Simulation summary

r2SCAN with the gap of HSE06, with independent particles run on Sn6SiO8 (space group F-43m) finished: extinction coefficient k of the film at 248 nm = 1.41, film n at 248 nm = 2.61
anisotropic Eliashberg theory in r2SCAN run on In4SeS4 (space group I4/m) finished: r2SCAN superconducting critical temperature from the anisotropic Eliashberg equations = 1.0 K
Meep, on r2SCAN run on orthorhombic Ruddlesden–Popper La4Ni3O10 (space group Cmce) finished: 248 nm extinction ratio as a wire-grid polarizer = 10.0 dB, WGP transmittance at 248 nm = 70 %
a model fitted to full electron-phonon transport (PBEsol, on bands fitted to HSE06's, with spin-orbit coupling) run on chalcopyrite BeSiN2 (space group I-42d), carriers: holes finished: maximum p-type power factor (direction-averaged, from a model fitted to full matrix elements) = 100 μW/(cm K²)